* Al₄P₃As (space group P4̄m2), on the lattice of Ga4P3As: PBEsol mean distance to the nearest neighbour 2.370 Å, mean distance from the Al site to its 4 nearest neighbours 2.378 Å
* cooperite (platinum(II) sulfide), +3% uniaxial strain along [001], other dimensions held: r2SCAN mean distance to the nearest neighbour 2.352 Å, shortest distance from S to its first shell of neighbours 2.352 Å, longest distance from S to its first shell of neighbours 2.352 Å
* bcc vanadium, +1% biaxial strain in the (001) plane, other dimensions held: PBEsol mean distance to the nearest neighbour 2.580 Å, shortest distance from V to its first shell of neighbours 2.580 Å, longest distance from V to its first shell of neighbours 2.580 Å
* antifluorite beryllium carbide, +3% biaxial strain in the (001) plane, other dimensions held: PBEsol mean distance to the nearest neighbour 1.906 Å, shortest distance from Be to its first shell of neighbours 1.906 Å, longest distance from Be to its first shell of neighbours 1.906 Å
* half-Heusler ScNiSb (space group F4̄3m), +2.25% biaxial strain in the (001) plane, other dimensions held: PBEsol mean distance to the nearest neighbour 2.653 Å, shortest distance from Ni to its first shell of neighbours 2.653 Å, longest distance from Ni to its first shell of neighbours 2.653 Å
* WRu₂Al (space group Fm3̄m), on the lattice of NbRu2Al: PBEsol mean distance to the nearest neighbour 2.651 Å, mean distance from the W site to its 8 nearest neighbours 2.651 Å
* AgAl (space group P3m1), on the lattice of AgIn: PBEsol mean distance to the nearest neighbour 2.917 Å, mean distance from the Al site to its 12 nearest neighbours 3.072 Å
* Li2PdO2 (space group Immm), -2.25% uniaxial strain along [010], other dimensions held: PBEsol mean distance to the nearest neighbour 1.918 Å, shortest distance from O to its first shell of neighbours 1.890 Å, longest distance from O to its first shell of neighbours 2.036 Å
* RbH (space group Fm-3m), on the lattice of CsH: PBEsol mean distance to the nearest neighbour 3.123 Å, mean distance from the Rb site to its 6 nearest neighbours 3.123 Å
* zincblende gallium arsenide (space group F4̄3m), +4.5% biaxial strain in the (001) plane, other dimensions held: PBEsol mean distance to the nearest neighbour 2.526 Å, shortest distance from As to its first shell of neighbours 2.526 Å, longest distance from As to its first shell of neighbours 2.526 Å
* 2H-tin disulfide (space group P3̄m1), +1.5% biaxial strain in the (0001) plane, other dimensions held: PBE+D3(BJ) mean distance to the nearest neighbour 2.599 Å, shortest distance from Sn to its first shell of neighbours 2.599 Å, longest distance from Sn to its first shell of neighbours 2.599 Å
* W₂BSi (space group P6̄m2), on the lattice of W2CSi: PBEsol mean distance to the nearest neighbour 2.295 Å, mean distance from the B site to its 6 nearest neighbours 2.222 Å
* NbMoCSi (space group P3m1), on the lattice of WMoCSi: PBEsol mean distance to the nearest neighbour 2.255 Å, mean distance from the Nb site to its 3 nearest neighbours 2.228 Å
* B1 magnesium oxide, +2% biaxial strain in the (110) plane, other dimensions held: PBEsol mean distance to the nearest neighbour 2.126 Å, shortest distance from Mg to its first shell of neighbours 2.126 Å, longest distance from Mg to its first shell of neighbours 2.147 Å
* strontiofluorite (strontium fluoride), -3.6% biaxial strain in the (001) plane, other dimensions held: PBEsol mean distance to the nearest neighbour 2.438 Å, shortest distance from Sr to its first shell of neighbours 2.438 Å, longest distance from Sr to its first shell of neighbours 2.438 Å
* MoSi2-type Ti₂Pd (space group I4/mmm), +1.5% biaxial strain in the (001) plane, other dimensions held: PBEsol mean distance to the nearest neighbour 2.736 Å, shortest distance from Pd to its first shell of neighbours 2.736 Å, longest distance from Pd to its first shell of neighbours 2.736 Å
* hcp Hf (space group P63/mmc), +2.25% shear strain between [1-100] and [11-20]: PBEsol mean distance to the nearest neighbour 3.089 Å, shortest distance from Hf to its first shell of neighbours 3.089 Å, longest distance from Hf to its first shell of neighbours 3.190 Å
* Li₂Sn (space group P6₃/mmc), on the lattice of Ti2Sn: PBEsol mean distance to the nearest neighbour 2.734 Å, mean distance from the Li site to its first shell of neighbours 2.964 Å
* B2 cobalt aluminide, +2.25% biaxial strain in the (111) plane, other dimensions held: PBEsol mean distance to the nearest neighbour 2.445 Å, shortest distance from Co to its first shell of neighbours 2.445 Å, longest distance from Co to its first shell of neighbours 2.493 Å
* niccolite (nickel arsenide), +1.5% uniaxial strain along [0001], other dimensions held: PBEsol mean distance to the nearest neighbour 2.427 Å, shortest distance from Ni to its first shell of neighbours 2.427 Å, longest distance from Ni to its first shell of neighbours 2.508 Å
* zinc metagermanate (space group R3̄c): PBEsol (remark: doubtful) mean distance to the nearest neighbour 1.798 Å, mean distance from the Ge site to its 3 nearest neighbours 1.724 Å
* AlPN₂ (space group P4̄m2), on the lattice of AlBN2: PBEsol mean distance to the nearest neighbour 1.702 Å, mean distance from the P site to its 4 nearest neighbours 1.683 Å
* MoRuNiAl (space group P4mm), on the lattice of TaRuNiAl: PBEsol mean distance to the nearest neighbour 2.570 Å, mean distance from the Mo site to its 14 nearest neighbours 2.817 Å
* antifluorite lithium selenide, +2% biaxial strain in the (111) plane, other dimensions held: PBEsol mean distance to the nearest neighbour 2.584 Å, shortest distance from Li to its first shell of neighbours 2.584 Å, longest distance from Li to its first shell of neighbours 2.618 Å